Calculated properties

With PBE0-D3(BJ)//ωB97X-D3(BJ), we obtain for gaseous C(OH) (name: hydroxocarbon) (remark: not checked against measurements) a vertical ionization energy of 8.80 eV and an adiabatic ionization energy of 8.19 eV.
With r2SCAN, we obtain for β-Ga2O3 (C2/m) with Sn on 1.67% of the Ga sites (6.3×10²⁰ cm⁻³) (periodic array of neutral dopants, site beside 6 O, at the undoped r2SCAN lattice, site symmetry m, no spin-orbit coupling) (remark: not checked against measurements) a band velocity relative to the undoped band's (corrected for the array's band folding, at the Fermi surface) of 1, a spectral weight kept by the unfolded band (at the Fermi surface) of 97 %, a share of the band on Sn (at the Fermi surface) of 3.1 % and a share of the band on the replaced atom before doping (at the Fermi surface) of 0.9 %.
Calculations on the Si–Sr pair (neutral atoms, isolated) (lowest electronic state found, head-on collision, by centre-of-mass energy) with scalar-relativistic Hartree-Fock (remark: not checked against measurements) yield a distance of closest approach (at 1 eV) of 2.284 Å, a distance of closest approach (at 3 eV) of 2.093 Å, a distance of closest approach (at 10 eV) of 1.693 Å, a distance of closest approach (at 30 eV) of 1.363 Å, a distance of closest approach (at 100 eV) of 1.047 Å and a distance of closest approach (at 300 eV) of 0.753 Å.
With r²SCAN+rVV10, we obtain for rs-AlN with 29.2 cation% Sc (stress-free, one quasi-random Al34Sc14N48 cell) an effective coordination number of Al of 5.9, a mean bond length of Al of 2.060 Å, an effective coordination number of Sc of 5.9, a mean bond length of Sc of 2.158 Å, an effective coordination number of N of 5.8 and a mean bond length of N of 2.084 Å.
With optB88-vdW//rev-vdW-DF2, we obtain for the elementary step MoO2Cl2* + SiI3* → MoO2Cl* + SiClI3* on Si-terminated tetragonal MoSi2(112) (remark: this method puts whole depositions too far uphill; the surface itself rearranges; an adsorbate has partly split) a reaction energy (each species adsorbed separately) of -0.61 eV.
Calculations on the reaction O-H* + HfI4 → O-HfI3* + HI at a full inhibitor layer of (dimethylamino)trimethylsilane (bound by SiMe3(NMe2) + H* → SiC3H9* + C2H7N; 2.8 per nm²) on a-SiO2 with a surface OH coverage of 4.1 per nm² (1.45 nm² cell) with r²SCAN+rVV10 (remark: not checked against measurements; an unconfirmed saddle; one patch of a glass that a learned potential made; the slab has a lower form) yield a transition-state energy (relative to the separated reactants) of 1.55 eV, an activation barrier (from the adsorbed state) of 1.99 eV and a shift of the transition-state energy by the inhibitor (inhibited less uninhibited surface, each at its best site) of 2.36 eV.
With HSE06 on r²SCAN geometries, we obtain for an O atom (bonded to 3 In; to 4 In without the defect; 3.17 Å from the defect) at interstitial H (charge -1; as a hydroxyl; nearest metals Ga at 2.5 Å, Zn at 2.5 Å, In at 2.7 Å, Zn at 3.0 Å and In at 3.1 Å) in low-density amorphous InGaZnO4 (5.24 g/cm³) (remark: such values missed their lab check; a learned potential made the glass; it may ionize in a larger cell; metals trap two of the electrons, and in HSE06 such forms are almost never as stable as charge +1; includes a lasting rearrangement of the glass) a quadrupole coupling C_Q of ¹⁷O of 5.60 MHz.
With rev-vdW-DF2, we obtain for iodine abstraction by the Si-terminated NiSi2(111) surface (SiI3N(C(CH3)(NCH(CH3)2))(CH(CH3)2)* → SiI2N(C(CH3)(NCH(CH3)2))(CH(CH3)2)* + I*) (remark: the barrier may be too low, as DFT didn't follow the whole path) a Si-I distance in the transition state (breaking bond) of 2.82 Å, a magnitude of the transition state's imaginary frequency (rigid slab) of 52 cm-1, a net Bader charge on the adsorbate in the transition state of -0.30 e and a zero-point correction to the forward barrier of -0.04 eV.
Calculations on the etch step (*Ge)(*Si)(*SiCl)SiCl → the surface without it + SiCl2(g) (SiCl2 leaving, with its neighbour's Cl; Ge in place of one of the site's Si neighbours) on Si(100)-(2×1), with one Cl on each dimer atom (1.18 nm² cell) with RPBE//r²SCAN+rVV10 (remark: not checked against measurements; for the first to leave a perfect terrace) yield a reaction energy (to the adsorbed products, before desorption) of 4.21 eV.
Calculations on [In(H2O)6]^3+ + C7H3NO4^2- = [In(C7H3NO4)(H2O)4]^+ + 2 H2O (aqueous) (ligand, in any protonation state: dipicolinate) with PBE0-D3(BJ)/SMD//B3LYP-D4 with no outer waters (remark: the same calculation in ωB97M-V/SMD missed its lab check; the method's mean absolute error on like measurements is 8.8 log units) yield a log10 of the binding constant at 25 °C of 28.3.
With r2SCAN, we obtain for an O atom (bonded to 1 In, 1 Ga and 1 Zn; 2.43 Å from the defect) at an O vacancy holding one H (charge +1; as H on metal; the missing O was bonded to 2 In and 1 Zn; nearest metals In at 1.9 Å, Zn at 2.3 Å, In at 2.6 Å, Ga at 2.9 Å and Ga at 3.3 Å) in amorphous In-Ga-Zn oxide (In:Ga:Zn = 3:2:1) (remark: not checked against measurements; a learned potential made the glass; includes a lasting rearrangement of the glass; without the cell's charged background, about 0.2 eV higher per unit of positive charge; with the core hole its sign may differ) an initial-state O 1s binding-energy shift (relative to its element's mean in the defect-free film) of -0.23 eV and an initial-state O 1s binding-energy shift (relative to the same atom without the defect) of 0.50 eV.
With HSE06, we obtain for self-trapped holes (a peroxide at charge +2) in amorphous Ga-Zn oxide (Ga:Zn = 2:1) (on atoms within a few Å of an O site at the top of the valence band, originally bonded to Zn at 1.81 Å, Zn at 1.84 Å, Zn at 1.91 Å, Fermi level at the conduction band minimum, against the perfect film) (remark: a learned potential made the glass; not checked against measurements, and a related check on crystals missed; one site in one model) a formation energy (charge +2) of 4.48 eV.
With r2SCAN, we obtain for interstitial H in amorphous Ga-Zn oxide (Ga:Zn = 1:2) (charge +1, as a hydroxyl whose O is bonded to Zn at 1.99 Å, Zn at 2.01 Å, Zn at 2.03 Å, with the next O 1.84 Å from H) (remark: a learned potential made the glass; this method's wavenumbers just missed their lab check) a harmonic O-H stretch wavenumber of 3329 cm-1, a O-H bond length of 0.985 Å and a Bader charge of H of 0.60 e.
Calculations on H2O adsorbed on a full inhibitor layer of hexafluoroacetylacetone (enol) (bound by Hhfac + NH2* → C5HO2F6* + NH3; 1.7 per nm²) on amorphous Si3N4, surface groups: 4.3 NH2/nm² + 4.3 NH/nm² (1.16 nm² cell, gas at 10 Pa) with transition-state theory on ωB97M-V//r²SCAN+rVV10 (remark: r2SCAN+rVV10 missed its lab check on layers' densities and losses; one patch of a glass that a learned potential made; the slab has a lower form) yield a log10 of the equilibrium fractional coverage by the intact molecule, ignoring reactions (250 °C) of -8.4.
Calculations on H2O_ad + O_ad → 2 OH_ad on the mixed Co–Si termination of CoSi2(110) with rev-vdW-DF2 yield a O-H distance in the transition state (breaking bond) of 1.19 Å, a H-O distance in the transition state (forming bond) of 1.29 Å, a magnitude of the transition state's imaginary frequency (rigid slab) of 715 cm-1, a net Bader charge on the adsorbate in the transition state of -1.65 e and a zero-point correction to the forward barrier of -0.10 eV.
Calculations on an ordered monolayer of the carboxylic acid C13H10O2 (R-COOH → RCOO* + ½ H2, R = biphenyl-4-yl) on clean W(110) (4.04 molecules per nm², 2 per cell) with rev-vdW-DF2 (remark: this kind of calculation missed its lab check) yield a monolayer thickness (from the uncoated surface's top atom to the molecules', not counting H) of 11.0 Å.